DFT results

Crystal & Theory & Remark & per-path rate constant for interlayer hopping down the step at 25 °C [s⁻¹] & per-path rate constant for interlayer hopping down the step at 100 °C [s⁻¹] & per-path rate constant for interlayer hopping down the step at 250 °C [s⁻¹] & per-path rate constant for interlayer hopping down the step at 400 °C [s⁻¹] \\
\hline
a single Ir adatom at a B step (with a triangular microfacet) of Rh(111) & transition-state theory on PBEsol & the same calculation in r2SCAN+rVV10 missed its lab check on barriers; the adatom is metastable, as it's lower once it enters or rearranges the surface & 500 & 40000 & 6e+06 & 9.7e+07 \\
Cu/Cu(100), single adatom at a close-packed step with alternating Cu and Mn edge atoms & transition-state theory on RPBE with PBEsol's prefactor & the same calculation in r2SCAN+rVV10 missed its lab check on barriers; the added element's arrangement is assumed & 490 & 49000 & 9.2e+06 & 1.7e+08 \\
a single Ru adatom at a close-packed step of Ta(110) & transition-state theory on r2SCAN+rVV10 with PBEsol's prefactor & this method missed its lab check on barriers; the program warned about an electronic state; the slab's magnetism may be an artefact & 1.3e-20 & 3.7e-14 & 8.6e-07 & 0.010 \\
a single Ir adatom at a B step (with a triangular microfacet), with Ta in every second site of its edge, of Ir(111) & transition-state theory on PBEsol with r2SCAN+rVV10's prefactor & the same calculation in r2SCAN+rVV10 missed its lab check on barriers; the added element's arrangement is assumed & 11000 & 510000 & 3.9e+07 & 4.4e+08 \\